First-principles data

compound  system  theory  remark  result
hydroxylated monoclinic HfO2(-111), with 2.3 terminal OH and 2.3 bridging OH per nm²  C atom (bonded to N and 3 C; one of 2 alike) of intact adsorbed Mo(NtBu)2(NMe2)2, coverage 0.57 per nm²  PBEsol ΔSCF on r2SCAN+rVV10 geometries  not checked against measurements  core-level C 1s binding-energy shift (relative to C bonded to N and 3 C in gaseous Mo(NtBu)2(NMe2)2) -0.09 eV
NiAl(110) at a terrace Br density of 4.3 per nm²  etch step *NiBr + *Br → NiBr2(g) (the Ni is an adatom, and takes Br from the terrace), A = 0.92 nm² per surface cell  rev-vdW-DF2//r2SCAN+rVV10  not checked against measurements; a structure isn't fully relaxed; the open-shell product is less sure  desorption energy of the gaseous product 3.06 eV